Simulation summary

Q: What does HSE06-D3(BJ)//r2SCAN+rVV10 give for the reaction Hf(NH2)3* + F* → Hf vacancy + HfF(NH2)3(g) at a top Hf atom (originally bonded to 6 F; already out on the surface, 6.3 Å from its lattice site) on fluorinated monoclinic HfO2(-111), with 18.3 F per nm² (in a rebuilt form of the surface, 1.31 nm² cell) (remark: not checked against measurements; the surface has many rebuilt forms, and lower ones may exist; the surface is metastable, as it has a lower form)?
A: The desorption energy (E_des) of the etch product is 3.88 eV.

Task: estimate the r2SCAN+rVV10 result for a W atom (in Cl4W; bonded to 4 Cl, and to 5 Co of the surface) of reacted WCl6 (split into Cl4W (on Co) and 2 × Cl (on Co)) on clean Co(0001) (coverage 1.19 × 10¹⁴ cm⁻²) (remark: other products may be lower).
Answer: smallest bond length d(W–Cl) 2.34 Å, largest bonded W–Cl distance 2.43 Å, closest W–Co contact distance to the surface 2.19 Å, longest W–Co bond length to the surface 3.05 Å and height z (z = 0 at the top heavy atom of the adsorbate-free surface) 1.9 Å

Q: What does DD-PBE0 on HSE06 geometries give for the zinc-aluminum pair (Zn_Ga–Al_Ga) in beta-Ga2O3 (S = 1/2 center of charge 0 and roughly C1 symmetry, on one Ga site coordinated by 4 O at 1.84 Å on average and another by 6 O at 2.00 Å on average)?
A: The total aluminum spin population is -0.01 electrons, the total gallium spin population is -0.02 electrons, the total oxygen spin population is 1.02 electrons and the total zinc spin population is 0.00 electrons.

Q: What does PBEsol on HSE06 geometries give for an interstitial iridium atom (Ir_i) in alpha-quartz SiO2 (space group #154) (charge 0, spin 1/2, about C1 symmetry, nucleus: Si with 4 O at 1.61 to 1.63 Å, 2.67 Å from the atom with the most spin)?
A: The atomic spin population (Voronoi partitioning) is 0.001 electrons.

Task: estimate the DFT-r2SCAN result for lanthanum-site aluminum (Al_La) in A-type La2O3 (charge +1, C1 but nearly Cs symmetry, local vibrational mode: the 3rd highest of 4, mostly of atoms other than the defect's Al).
Answer: squared amplitude of the normalised mass-weighted eigenvector on one O atom at a distance of 1.81 Å from the defect Al 0.47, highest single-atom kinetic energy fraction of the mode among 3 O neighbors at 1.80 Å from the defect Al atom 0.24, fraction of the mode's kinetic energy on an O atom 1.80 Å from the defect's Al (2nd largest fraction among 3 such atoms) 0.13, KE(defect Al)/KE(mode) 0.10 and proportion of the vibrational mode's kinetic energy carried by an O neighbour 1.80 Å away from the Al of the defect (3rd greatest share of 3 such neighbours) 0.04

Q: What does DFT-PBEsol give for the NbOI2 monolayer (NbOI2 structure type) (under +4% biaxial strain, homogeneous polarization switching with fixed lattice constants) (remark: not checked against measurements)?
A: The E_b for polarization reversal is 105.78 meV per 8-atom cell.

Task: estimate the ωB97X-D3(BJ) result for the gas-phase protolysis SiCl4 + CH3CH2OH → SiCl3OCH2CH3 + HCl.
Answer: ΔS‡(298 K, 1 bar) relative to separated reactants on the singlet surface -165.7 J/(mol K) and change in zero-point energy on going from the free reactants to the singlet transition state -1.9 kJ/mol

Task: estimate the DFT-r2SCAN result for an O atom (bonded to 4 In; 3.49 Å from the defect) at interstitial H (charge -1; as a hydroxyl; nearest metals Zn at 2.5 Å, In at 2.5 Å, In at 2.7 Å, In at 2.8 Å and In at 3.0 Å) in a-InGaZnO (In:Ga:Zn = 4:1:1) (remark: not checked against measurements; a learned potential made the glass; metals trap two of the electrons, and in HSE06 such forms are almost never as stable as charge +1; includes a lasting rearrangement of the glass; without the cell's charged background, about 0.2 eV higher per unit of positive charge; with the core hole its sign may differ).
Answer: initial-state O 1s core-level binding energy shift relative to the O average in the defect-free film 0.20 eV and O 1s binding energy shift without final-state effects, relative to the same atom in the absence of the defect 0.18 eV

Q: What does r2SCAN+rVV10 + SOC give for isolated H adatom on an unsupported BiOCl monolayer (remark: the same atoms are lower as another defect; such values missed their lab check)?
A: The (0/−) acceptor level above the valence band is 1.38 eV, the (0/−) acceptor level below the conduction band is 1.47 eV and the absolute (0/-1) transition level (vacuum level = 0) is -6.36 eV.

Q: What does DFT-HSE06 give for interstitial H near the interface of HfO2 on Ga-terminated GaAs(001) (0.1 Å into the amorphous HfO2 from interface 2, the lower cation-terminated (001) face of GaAs against HfO2, bonded to 1 O at charge +1, bonded to 1 Ga + 1 Hf at charge -1) (remark: one site in one model; a metastable level; the H stays a proton, with its electrons on the stack's own atoms; this method missed its lab check)?
A: The Fermi level position above the GaAs VBM where the stable charge state changes between 0 and -1 is 0.58 eV, the (0/-1) charge transition level below the CBM of GaAs is 0.67 eV, the Fermi level above the amorphous HfO2 VBM at which charge states 0 and -1 have equal formation energy is 2.78 eV and the E_C − E_t (0/-1, a-HfO2) is 2.78 eV.

Task: estimate the PBEsol on HSE06 geometries result for the boron-aluminum pair (B_C–Al_C) in cubic diamond (C) (charge -1, spin 1/2, about C3v symmetry, nucleus: C with 4 C at 1.52 to 1.54 Å, 3.68 Å from the atom with the most spin, mean of 3 alike).
Answer: ¹³C Fermi contact term a 13.4 MHz, axial component b of the carbon-13 hyperfine tensor (A∥ = a + 2b) 1.78 MHz and atomic spin population (Voronoi partitioning) 0.014 electrons

Task: estimate the PBEsol on r2SCAN geometries result for rhodium-site cobalt (Co_Rh) in RhAl (space group #221) (element-rich limits at μ_i = μ_i(pure element) or where a vacancy formation energy reaches zero, other compounds neglected) (remark: not checked against measurements).
Answer: dissolution energy of Co from bulk Co (Rh-rich) 1.11 eV and dissolution energy of Co from bulk Co (Al-rich) -0.82 eV

Q: What does DFT-r2SCAN give for interstitial O in amorphous InGaZnO4 of low density (4.75 g/cm³) (remark: a learned potential made the glass; not checked against measurements; it may sooner change its charge at most sites; a lower hop is often missed)?
A: The standard deviation over sites of the lowest single-hop barrier (charge 0, the O-O bond passes to another pair of O) is 0.14 eV.

Q: What does r2SCAN ΔSCF on r2SCAN+rVV10 geometries give for a surface Ti atom (bonded to 5 O, and to N of the adsorbate; 0.7 Å below the adsorbate-free surface's top heavy atom) beside the adsorbed product of the step SiH3(NiPr2) → SiH3* + NiPr2* on bare r-TiO2(110) (rutile phase) (coverage 0.87 × 10¹⁴ cm⁻²) (remark: its lab check passed, but had no case like this; its calibration, in a metal, may not carry over; the product may have lower forms; less sure for a transition metal in a compound)?
A: The BE(Ti 2p3/2) relative to E_vac of the surface prior to adsorption (single-line experimental calibration) is 463.13 eV.

Task: estimate the r2SCAN+rVV10 result for the reaction BCl3 → BCl2* + Cl* (dissociative adsorption) on bare wurtzite ZnO(10-10) (in-plane supercell area of 1.34 nm²) (remark: charges from the smooth valence density).
Answer: effective Bader charge at the TS geometry of the Zn atom taking part in the reaction 1.26 e, effective Bader charge at the TS geometry of the O atom taking part in the reaction -1.50 e, effective Bader charge at the TS geometry of the B atom taking part in the reaction 2.11 e and effective Bader charge at the TS geometry of the Cl atom taking part in the reaction -0.58 e

Q: What does r2SCAN with HSE06 band edges give for an interstitial manganese atom (Mn_i) in B4C (space group #8) (remark: a lower state may be missing)?
A: The highest stable defect charge state is 2 e and the lowest value of q among the stable charge states is -2 e.

Task: estimate the HSE06-D3(BJ)//r2SCAN+rVV10 with a ωB97M-V cluster correction result for the reaction Si-H* + AlMeCl2 → Si-AlCl2* + CH4 (ligand exchange on a hydrogen-ended surface) on Si(100)-2×1 fully terminated by H–Si–Si–H dimers (in-plane supercell area of 1.18 nm²) (remark: not checked against measurements).
Answer: pre-reaction adsorption energy (negative = energetically favorable) -0.73 eV, energy of reaction ΔE_r (reactants and products both separated) -0.60 eV, reaction energy from isolated reactants to adsorbed products (before desorption) -0.80 eV and desorption energy of the gaseous byproduct 0.20 eV

Q: What does DD-RSH-CAM give for aluminum-site titanium (Ti_Al) in Al8SbAs7 (space group #216) (ordered-alloy host, Wyckoff position 16e, coordinated by 4 As atoms (mean bond length 2.48 Å)) (remark: a charge may not be stable; this method missed its lab check)?
A: The highest stable defect charge state is 1 e.

Task: estimate the RPBE//rev-vdW-DF2 result for H2O(ads) → OH(ads) + H(ads) on Si-terminated PtSi(011), axes b < a < c, at an O precoverage of 7.6 nm⁻² (in-plane cell area 1.58 nm²) (remark: the surface itself rearranges; the layer rearranges into a lower form than its reference; the layer has a lower arrangement that the search missed; counts from the reactant's rearranged layer; may include a further rebuilding of the surface).
Answer: activation energy from the adsorbed reactant 0.66 eV

Task: estimate the PBEsol ΔSCF on r2SCAN+rVV10 geometries result for a surface O atom (bonded to 3 Hf, and to Mo of the adsorbate; 1.2 Å below the adsorbate-free surface's top heavy atom) beside intact adsorbed Mo(NtBu)2(NMe2)2 on hydroxylated monoclinic HfO2(-111), with 2.3 terminal OH and 2.3 bridging OH per nm² (coverage 0.57 per nm²) (remark: its lab check passed, but had no case like this).
Answer: BE(O 1s) relative to E_vac of the surface prior to adsorption (single-line experimental calibration) 534.85 eV and XPS chemical shift of O 1s from the substrate component -0.49 eV

Task: estimate the RPBE//rev-vdW-DF2 result for SiH3N(CH3)2(ads) → SiH2N(CH3)2(ads) + H(ads) on Si-terminated tetragonal MoSi2(112), CO-precovered at 8.1 nm⁻² (in-plane cell area 1.24 nm²) (remark: the surface itself rearranges; the layer rearranges into a lower form than its reference; the layer has a lower arrangement that the search missed; counts from the reactant's rearranged layer; the top may be too high, as its layer is in a higher form than the reactant's; may include a further rebuilding of the surface; only an estimate, as no saddle converged; the reactant is unbound in this method, so this means little).
Answer: activation energy from the adsorbed reactant 1.03 eV

Task: estimate the HISS result for Mg_Ga point defect close to the interface of amorphous SiO2 on amorphous InGaZnO4 (a-InGaZnO4 side of interface 1, d = 2.7 Å) (remark: one site in one model; shallow levels aren't counted).
Answer: lowest-formation-energy charge state with the Fermi level at the valence band edge of amorphous InGaZnO4 1 e and stable charge state at the CBM of amorphous InGaZnO4 -1 e

Task: estimate the rev-vdW-DF2 result for the Al-terminated NiAl(100) slab with Sn substituted at one Al site 2.9 Å below the surface (remark: this method missed its lab check on pure metals).
Answer: E_segr from a like site at 5.7 Å depth to this site (negative if exothermic) -0.10 eV

Q: What does DFT-r2SCAN give for an O atom (neighbours Ga at 1.85 Å (which has 4 O), Zn at 2.00 Å (3 O), In at 2.05 Å (5 O), Zn at 2.42 Å (6 O); 2.78 Å from the defect) at an O vacancy (charge 0; the missing O was bonded to 1 In and 2 Zn; nearest metals Zn at 1.7 Å, Zn at 1.8 Å, In at 1.8 Å, In at 3.2 Å and Ga at 3.5 Å) in a-InGaZnO (In:Ga:Zn = 3:1:2) (remark: such values missed their lab check; a learned potential made the glass)?
A: The ¹⁷O quadrupole coupling C_Q (eQV_zz/h) is 4.31 MHz and the EFG asymmetry parameter η is 0.69.

Task: estimate the LAK on r2SCAN geometries result for an O atom (bonded to 2 In and 1 Zn; to 3 In and 1 Zn without the defect; 2.09 Å from the defect) at an O vacancy (charge +2; the missing O was bonded to 3 In and 1 Zn; nearest metals Zn at 2.1 Å, In at 2.2 Å, In at 2.4 Å, In at 2.6 Å and In at 3.5 Å) in a-InGaZnO (In:Ga:Zn = 2:1:3) (remark: such values missed their lab check; a learned potential made the glass; includes a lasting rearrangement of the glass).
Answer: ¹⁷O quadrupole coupling C_Q (eQV_zz/h) 5.42 MHz

Task: estimate the DFT-HSE06 result for B on Al's site next to a vacancy of N in wurtzite AlN (space group P63mc) (charge +2, spin 1/2, about Cs symmetry, nucleus: B with 3 N at 1.52 to 1.53 Å, part of the defect, 3.68 Å from the atom with the most spin).
Answer: e²qQ/h for ¹¹B 3.68 MHz, EFG asymmetry parameter η 0.00 and atomic spin population (Voronoi partitioning) 0.039 electrons

Q: What does r2SCAN + harmonic transition-state theory give for an O vacancy near the interface of SiO2 on the polar faces of Al0.25Ga0.75N (3.0 Å into the amorphous SiO2 from interface 1, the metal face, (0001), of Al0.25Ga0.75N against SiO2, total charge +1, reaction: Si-H-Si → Si-Si + H on a nearby anion) (remark: one path at one site in one model; only H's modes are counted; no tunnelling; not checked against measurements)?
A: The k_f,H/k_f,D at 125 °C is 2.1, the k_f,H/k_f,D at 400 °C is 1.7, the KIE (k_H/k_D) of the reverse reaction at 125 °C is 4.3 and the KIE (k_H/k_D) of the reverse reaction at 400 °C is 2.5.

Q: What does G0W0@ωB97X-D3(BJ)//ωB97X-D3(BJ) give for gaseous Hdmpd (name: 2,4-dimethyl-1,3-pentadiene)?
A: The vertical ionization energy from occupied level 7 (counted from the HOMO, degenerate levels as one) is 14.2 eV, the vertical ionization energy from occupied level 8 (counted from the HOMO, degenerate levels as one) is 14.5 eV, the vertical ionization energy from occupied level 9 (counted from the HOMO, degenerate levels as one) is 15.0 eV, the vertical ionization energy from occupied level 10 (counted from the HOMO, degenerate levels as one) is 15.7 eV, the vertical ionization energy from occupied level 11 (counted from the HOMO, degenerate levels as one) is 16.9 eV and the vertical ionization energy from occupied level 12 (counted from the HOMO, degenerate levels as one) is 18.6 eV.

Q: What does rev-vdW-DF2//r2SCAN+rVV10 give for the reaction O-H* + O-SnBr3* → (O)2SnBr2* + HBr (later ligand exchange; following O-H* + SnBr4 → O-SnBr3* + HBr; the grafted Sn is bonded to one O and one OH of the surface) on hydroxylated rutile SnO2(110) with 4.7 terminal OH and 4.7 bridging OH per nm² (A = 1.29 nm² per surface cell) (remark: not checked against measurements; sensitive to the slab's thickness)?
A: The ΔE to the non-interacting products (reaction energy) is 1.24 eV, the ΔE_rxn (adsorbed products, before desorption) is 0.99 eV and the desorption energy E_des (gaseous product) is 0.25 eV.

Q: What does DFT-HSE06 give for interstitial Cl near the interface of amorphous HfO2 on amorphous InGaZn4O7 (3.2 Å into the amorphous InGaZn4O7 from interface 2, bonded to 3 Hf + 1 In + 1 Zn at charge +3, bonded to 2 Zn at charge -1) (remark: one site in one model; this method missed its lab check)?
A: The isotropic O-17 hyperfine coupling constant of the atom with the largest spin density, charge state 0 is -69.8 MHz.

Task: estimate the PBEsol on HSE06 geometries result for the gallium-chlorine pair (Ga_Zr–Cl_O) in m-ZrO2 (charge +1, spin 1/2, on the O site with 3 Zr at a mean 2.09 Å, about C1 symmetry, nucleus: Cl with 1 Ga at 2.34 Å and 2 Zr at 2.50 to 2.62 Å, part of the defect, 2.87 Å from the atom with the most spin) (remark: this charge is never the stable one; the isotropic part lacks core polarization; in a test radical the isotropic part was over 25% off the all-electron value).
Answer: Fermi contact term for ³⁵Cl 2.03 MHz and A_aniso(³⁵Cl) (A∥ = A_iso + 2A_aniso) 4.56 MHz

Q: What does HSE06 on r2SCAN geometries give for a Zn atom (bonded to 4 O; 2.58 Å from the defect) at interstitial H (charge -1; as a hydroxyl; nearest metals Zn at 2.5 Å, Zn at 2.5 Å, Zn at 2.6 Å, Zn at 2.6 Å and Zn at 2.9 Å) in gallium zinc oxide (amorphous, 1 Ga per 5 Zn) (remark: such values missed their lab check; a learned potential made the glass; it may ionize in a larger cell; metals trap two of the electrons, and in HSE06 such forms are almost never as stable as charge +1; includes a lasting rearrangement of the glass; the sign means little, as η is near 1)?
A: The ⁶⁷Zn quadrupole coupling C_Q (eQV_zz/h) is -21.4 MHz.